Simulation summary

BSE on r2SCAN run on ScIn3S6 (space group R3) finished: sulfur K-edge XANES linear dichroic signal = 0.08 Mb, redshift of the first sulfur K-edge peak from the conduction band onset by the Bethe-Salpeter equation = -0.1 eV
BSE on r2SCAN run on CsPrS2 (space group P63/mmc) finished: sulfur K-edge XANES linear dichroic signal = 0.06 Mb, redshift of the first sulfur K-edge peak from the conduction band onset by the Bethe-Salpeter equation = -0.8 eV
BSE on r2SCAN run on imiterite (HgAg2S2) (space group P21/c) finished: sulfur K-edge XANES linear dichroic signal = 0.36 Mb, redshift of the first sulfur K-edge peak from the conduction band onset by the Bethe-Salpeter equation = -0.7 eV
BSE on r2SCAN run on wurtzite-stannite Cu2CdGeS4 (space group Pmn21) finished: sulfur K-edge XANES linear dichroic signal = 0.22 Mb, redshift of the first sulfur K-edge peak from the conduction band onset by the Bethe-Salpeter equation = 0.3 eV
BSE on r2SCAN run on AlAg2BS4 (space group I-4) finished: sulfur K-edge XANES linear dichroic signal = 0.08 Mb, redshift of the first sulfur K-edge peak from the conduction band onset by the Bethe-Salpeter equation = -0.5 eV
BSE on r2SCAN run on KAu(SO4)2 (space group C2/c) finished: sulfur K-edge XANES linear dichroic signal = 0.88 Mb, redshift of the first sulfur K-edge peak from the conduction band onset by the Bethe-Salpeter equation = -2.4 eV
BSE on r2SCAN run on In2ZnCu2S5 (space group Cm) finished: sulfur K-edge XANES linear dichroic signal = 0.40 Mb, redshift of the first sulfur K-edge peak from the conduction band onset by the Bethe-Salpeter equation = -0.8 eV
BSE on r2SCAN run on SiTeS (space group P21/c) finished: sulfur K-edge XANES linear dichroic signal = 0.31 Mb, redshift of the first sulfur K-edge peak from the conduction band onset by the Bethe-Salpeter equation = 1.0 eV
BSE on r2SCAN run on SnCdCu2Te3S (space group Cm) finished: sulfur K-edge XANES linear dichroic signal = 0.39 Mb, redshift of the first sulfur K-edge peak from the conduction band onset by the Bethe-Salpeter equation = 0.0 eV
BSE on r2SCAN run on AlGaCu2S4 (space group I-4) finished: sulfur K-edge XANES linear dichroic signal = 0.02 Mb, redshift of the first sulfur K-edge peak from the conduction band onset by the Bethe-Salpeter equation = -2.2 eV
BSE on r2SCAN run on GaZnAsS (space group R3m) finished: sulfur K-edge XANES linear dichroic signal = 0.14 Mb, redshift of the first sulfur K-edge peak from the conduction band onset by the Bethe-Salpeter equation = -0.8 eV